Calculations on rhombohedral Ag5Sn [#155] with LDA yield a ΔEf of 0.0 eV atom⁻¹.
Calculations on rhombohedral KTaF6 [#166] with SevenNet-l3i5 (machine-learned potential) yield a ΔEf of -3.3 eV atom⁻¹.
With PBEsol, we obtain for cubic CaHgNi4 [#216] a ΔEf of -0.1 eV atom⁻¹.
Calculations on monoclinic Nb3RuCN3 [#6] with PBEsol yield a ΔEf of -0.7 eV atom⁻¹.
With HSE06, we obtain for rhombohedral Ca2Pt3Cu [#166] a ΔEf of -0.9 eV atom⁻¹.
Calculations on VPt2Ni2 [C2/m] with RPA@r2SCAN yield a ΔEf of -0.3 eV atom⁻¹.
With HSE06, we obtain for RbBrF2 [R-3m] a ΔEf of -1.8 eV atom⁻¹.
With SCAN, we obtain for tetragonal SrAlPt2Sn [#119] a ΔEf of -1.0 eV atom⁻¹.
Calculations on CdTiTeO6 [P312] with r2SCAN+rVV10 yield a ΔEf of -2.0 eV atom⁻¹.
Calculations on trigonal Pb2SiC3 [#156] with r2SCAN yield a ΔEf of 1.1 eV atom⁻¹.
Calculations on rhombohedral InGa2B2As5 [#160] with PET-OMAD-S (machine-learned potential) yield a ΔEf of 0.1 eV atom⁻¹.
With PET-MAD-S 1.6 (machine-learned potential), we obtain for orthorhombic NbTiSi2 [#31] a ΔEf of -0.7 eV atom⁻¹.
Calculations on tetragonal Rb2AuBr [#123] with PBEsol yield a ΔEf of -1.0 eV atom⁻¹.
With r2SCAN, we obtain for orthorhombic Ta3Fe3Ni3Al2Ga [#44] a ΔEf of -0.3 eV atom⁻¹.
Calculations on W3Mo [Pm-3n] with LDA yield a ΔEf of 0.1 eV atom⁻¹.
Calculations on HfZrRu2Sb2 [P-4m2] with WC (remark: doubtful: it includes the strain energy of another functional's geometry) yield a ΔEf of -0.6 eV atom⁻¹.